Calculated properties

compound  symmetry  system  method  substitutional energy [eV]
YScInN3  P3m1, trigonal  Sn_Sc center, 1/4 substitution  PET-OMat-S (machine-learned potential)  5.00